Simulation summary

Compound & System & Functional & Remark & Result \\
\hline
single Cu-for-Ti substitution 5.1 Å under the mixed Si–Ti termination of TiSi(210) & axes b < c < a & rev-vdW-DF2 & this method missed its lab check on pure metals & E_sub (Cu replacing Ti, solid Cu and Ti as references) 2.86 eV \\
B on Zr's site in amorphous Ni50Zr50 & mean over sites & RPBE on r2SCAN geometries & not checked against measurements; a learned potential made the glass; only 2 sites gave a value & substitutional defect formation energy (bulk B and bulk Zr reservoirs) 0.27 eV \\
single W_N substitution 2.1 Å below the (100) surface of TiN & relaxed W position: off-site & rev-vdW-DF2 & this method missed its lab check on pure metals; run without spin, though it may be magnetic; metastable, as a structure with a displaced host atom lies over 1 eV lower & E_sub(W_N), references solid W and gaseous NH3 − 3/2 H2 11.39 eV; E_segr from a like site at 4.3 Å depth to this site (negative if exothermic) 0.31 eV \\
substitutional Nb at a site 3.7 Å below the Rh(100) surface & - & RPBE on rescaled rev-vdW-DF2 geometries & the same calculation in rev-vdW-DF2 missed its lab check on pure metals & E_sub (Nb replacing Rh, solid Nb and Rh as references) -1.65 eV \\
Hf in place of one Si atom 4.5 Å below the Mo/Si-terminated tetragonal MoSi2(110) surface & - & RPBE on rescaled rev-vdW-DF2 geometries & the same calculation in rev-vdW-DF2 missed its lab check on pure metals & E_sub (Hf replacing Si, solid Hf and Si as references) 1.62 eV \\
single Sn-for-Si substitution 2.8 Å deep in the Si/Ti-terminated C54-TiSi2(131) slab & lattice parameters a < b < c & rev-vdW-DF2 & this method missed its lab check on pure metals & substitution energy E_sub (Sn from solid α-Sn, Si to solid Si) 1.36 eV; E_segr from a like site at 4.6 Å depth to this site (negative if exothermic) 0.07 eV \\
ScSi(010) slab with one Pd atom substituted at the Si site 0.4 Å below its Sc-terminated surface & cell axes ordered c < a < b & BEEF-vdW on rescaled rev-vdW-DF2 geometries & the same calculation in rev-vdW-DF2 missed its lab check on pure metals & E_sub (Pd replacing Si, solid Pd and Si as references) 0.35 eV \\
Ir in place of one Al atom in the top plane of the Al/Ru-terminated RuAl(110) surface & - & RPBE on rescaled rev-vdW-DF2 geometries & the same calculation in rev-vdW-DF2 missed its lab check on pure metals & E_sub (Ir replacing Al, solid Ir and Al as references) 1.72 eV; E_segr from a like site at 4.2 Å depth to this site (negative if exothermic) -0.28 eV \\
one scandium atom incorporated in delta-phase Ni2Si at the silicon lattice site 0.6 Å below the (100) surface terminated by nickel & cell edges b₀ < a₀ < c₀ & BEEF-vdW on rescaled rev-vdW-DF2 geometries & the same calculation in rev-vdW-DF2 missed its lab check on pure metals; the clean slab may be magnetic & E_sub (Sc replacing Si, solid Sc and Si as references) 0.61 eV \\
Sc in place of one Ta atom 1.3 Å below the Al-terminated Al3Ta(110) surface & - & RPBE on rescaled rev-vdW-DF2 geometries & the same calculation in rev-vdW-DF2 missed its lab check on pure metals & E_sub (Sc replacing Ta, solid Sc and Ta as references) -0.21 eV; E_segr from a like site at 4.0 Å depth to this site (negative if exothermic) -0.18 eV \\
substitutional I at a site 2.3 Å below the Ru(10-11) surface & - & RPBE on rescaled rev-vdW-DF2 geometries & the same calculation in rev-vdW-DF2 missed its lab check on pure metals & substitution energy ΔE_sub (I source: HI gas minus 0.5 H2, Ru sink: solid Ru) 4.36 eV; E_segr from a like site at 4.4 Å depth to this site (negative if exothermic) 0.26 eV \\